crystal; symmetry; functional; computed lowest direct bandgap [eV]; observed
cerussite (PbCO3); Pnma; HSE06@PBE; 4.852; band gap = 4.4 eV